- gaseous BMe3(thf), name: trimethyl(tetrahydrofuran)boron: G0W0@ωB97X-D3(BJ)//ωB97X-D3(BJ) binding energy of occupied level 7, counted from the highest, with levels of like energy grouped 12.9 eV, binding energy of occupied level 8, counted from the highest, with levels of like energy grouped 13.3 eV, binding energy of occupied level 9, counted from the highest, with levels of like energy grouped 13.7 eV, binding energy of occupied level 10, counted from the highest, with levels of like energy grouped 14.0 eV, binding energy of occupied level 11, counted from the highest, with levels of like energy grouped 14.6 eV, binding energy of occupied level 12, counted from the highest, with levels of like energy grouped 15.1 eV
- gaseous Cu(acac)(OH2), name: (acetylacetonato)(aqua)copper: G0W0@ωB97X-D3(BJ)//ωB97X-D3(BJ) (remark: not checked against measurements) binding energy of occupied level 7, counted from the highest, with levels of like energy grouped 12.0 eV, binding energy of occupied level 8, counted from the highest, with levels of like energy grouped 12.6 eV, binding energy of occupied level 9, counted from the highest, with levels of like energy grouped 13.3 eV, binding energy of occupied level 10, counted from the highest, with levels of like energy grouped 13.3 eV, binding energy of occupied level 11, counted from the highest, with levels of like energy grouped 14.0 eV, binding energy of occupied level 12, counted from the highest, with levels of like energy grouped 14.2 eV
- gaseous RuH2(CO)2, name: dicarbonyldihydridoruthenium: G0W0@ωB97X-D3(BJ)//ωB97X-D3(BJ) (remark: not checked against measurements) binding energy of occupied level 7, counted from the highest, with levels of like energy grouped 16.2 eV, binding energy of occupied level 8, counted from the highest, with levels of like energy grouped 18.8 eV, binding energy of occupied level 9, counted from the highest, with levels of like energy grouped 19.1 eV, binding energy of occupied level 10, counted from the highest, with levels of like energy grouped 34.8 eV
- gaseous BH3(py), name: trihydrido(pyridine)boron: G0W0@ωB97X-D3(BJ)//ωB97X-D3(BJ) binding energy of occupied level 7, counted from the highest, with levels of like energy grouped 14.4 eV, binding energy of occupied level 8, counted from the highest, with levels of like energy grouped 15.0 eV, binding energy of occupied level 9, counted from the highest, with levels of like energy grouped 15.9 eV, binding energy of occupied level 10, counted from the highest, with levels of like energy grouped 16.8 eV, binding energy of occupied level 11, counted from the highest, with levels of like energy grouped 17.1 eV, binding energy of occupied level 12, counted from the highest, with levels of like energy grouped 17.3 eV